Calculated properties

Compound  Symmetry  System  Method  Remark  Largest spin moment on one atom [μB]
calcium indium nitride (Ca3InN3)  Cmcm, no. 63  neutral nitrogen self-interstitial, 28-atom simulation cell  r2SCAN  doubtful: the result may have an error that comes from the set-up or the analysis  0.102